| Formula | Symmetry | Case | Theory | Result |
|---|---|---|---|---|
| Nb2Co12P7 (niobium cobalt phosphide) | P-6 | - | r2SCAN | V/N 11.2 A^3/atom |
| K3TlNbO3F3 | I4mm | potassium vacancy defect | r²SCAN+rVV10, against HSE06's band edges | donor depth below E_c 1.86 eV; acceptor level above the VBM 1.06 eV; deepest defect level measured from the nearest band edge 1.06 eV |